Calculated properties

compound, symmetry, system, functional, remark, interstitial N–vacancy binding energy without zero-point correction (positive = attractive) [eV], "N–vacancy binding energy (relative to interstitial N, positive for attraction, with r2SCAN ZPE correction) [eV]"
PtAl2, Fm-3m, "N trapped at a vacancy of Al, N next to 4 Al, one Pt atom moved from its own site to a site of Al", RPBE on rescaled r2SCAN geometries, "not checked against measurements; a lower, broken-up form of the interstitial isn't counted", 0.83, 0.83